DFT results

The band of the symmetric Ru-C stretch of CH bonded to two C and Ru (one mode per cell) at the reacting site after the step O-H* + RuCp2 → O-Ru(C5H5)* + CpH on alpha-cristobalite SiO2 (101) surface carrying 4.9 × 10¹⁴ single silanols/cm² (A_cell = 1.6 nm²) was studied in rev-vdW-DF2 (remark: the product may have lower forms), where its mean bond distance of the stretching bonds equals 2.126 Å.